Simulation summary

- Si2N2O glass, reaction Si-O + CH3OH → Si-OCH3 + H-O of one molecule with one Si-O bond, one bond selected for low TS and product energies, r = 1.63 Å, CN(attacked Si) = 3 O + 1 N, CN(leaving O) = 2 Si, angle at the leaving atom 120°: PBE0-D3(BJ) on r2SCAN+rVV10 geometries (remark: a learned potential made the glass; the attacked bond doesn't fully break) calculated E_LUMO − E_HOMO at Γ for the TS cell 6.02 eV, calculated Eg (supercell, Γ, product state) 6.02 eV
- BPSG (Si28B6P4O75 model, Si:B:P = 14:3:2), reaction P-O + HCl → P-Cl + H-O of one molecule with one P-O bond, attack on the P of one PO4 unit, at a 1.58 Å bond selected for a low-lying product, leaving O shared by 1 P and 1 Si at an angle of 122°: PBE0-D3(BJ) on r2SCAN+rVV10 geometries (remark: the glass is a bond-switching model) calculated Γ-point band gap of the cell before the molecule is introduced 7.63 eV
- phosphosilicate glass (PSG) with P:Si = 1:8 (Si32P4O74 model), reaction P=O + HCl → P(Cl)-OH of one molecule with one P=O bond, one typical site, bond length 1.45 Å, first shell of attacked P: O at 1.45, 1.57, 1.57, 1.58 Å, first shell of double-bonded O: 1 P: PBE0-D3(BJ) on r2SCAN+rVV10 geometries (remark: the glass is a bond-switching model) calculated Γ-point band gap of the cell before the molecule is introduced 7.93 eV, calculated zone-center band gap of the supercell with the intact molecule next to the reaction site 7.22 eV, calculated E_LUMO − E_HOMO at Γ for the TS cell 6.53 eV, calculated Eg (supercell, Γ, product state) 6.89 eV
- ZrSiO4 glass, reaction Si-O + H2 → Si-H + H-O of one molecule with one Si-O bond, for one 1.59 Å Si–O bond chosen for a low-energy transition state, attacked Si bonded to 4 O, leaving O bonded to 1 Si and 1 Zr with a bond angle of 126°: PBE0-D3(BJ) on r2SCAN+rVV10 geometries (remark: a learned potential made the glass; the highest of 2 saddles; the attacked bond doesn't fully break) calculated E_LUMO − E_HOMO at Γ for the TS cell 5.19 eV
- GeSe2 glass, reaction Ge-Se + HF → Ge-F + H-Se of one molecule with one Ge-Se bond, attack at the Ge of one GeSe4 unit, 2.41 Å bond taken as typical, leaving Se shared by 2 Ge with a bridging angle of 103°: PBE0-D3(BJ) on r2SCAN+rVV10 geometries (remark: a learned potential made the glass) calculated Γ-point band gap of the cell before the molecule is introduced 2.59 eV, calculated zone-center band gap of the supercell with the intact molecule next to the reaction site 2.58 eV, calculated Eg (supercell, Γ, product state) 2.56 eV
- HfAl2O5 glass, reaction Hf-O + H2 → Hf-H + H-O of one molecule with one Hf-O bond, at a 2.07 Å bond chosen for low product energy, attacked Hf: 7 O, leaving O: 2 Al + 1 Hf at 103° and 104° to the bond: PBE0-D3(BJ) on r2SCAN+rVV10 geometries (remark: a learned potential made the glass; the attacked bond doesn't fully break; a higher saddle may lie on the way) calculated E_LUMO − E_HOMO at Γ for the TS cell 5.80 eV
- amorphous GeSe, reaction Ge-Se + HF → Ge-F + H-Se of one molecule with one Ge-Se bond, at one 2.4 Å bond picked as typical, with the attacked Ge bonded to 4 Se, and the leaving Se to 2 Ge at an angle of 98° to the bond: PBE0-D3(BJ) on r2SCAN+rVV10 geometries (remark: a learned potential made the glass) calculated Γ-point band gap of the cell before the molecule is introduced 1.92 eV, calculated zone-center band gap of the supercell with the intact molecule next to the reaction site 1.97 eV, calculated Eg (supercell, Γ, product state) 1.84 eV
- amorphous Y2O3, reaction Y-O + NH3 → Y-NH2 + H-O of one molecule with one Y-O bond, at one 2.16 Å bond picked as typical, with the attacked Y bonded to 6 O, and the leaving O to 4 Y at angles of 87°, 100° and 105° to the bond: PBE0-D3(BJ) on r2SCAN+rVV10 geometries (remark: a learned potential made the glass) calculated Γ-point band gap of the cell before the molecule is introduced 5.98 eV, calculated zone-center band gap of the supercell with the intact molecule next to the reaction site 5.94 eV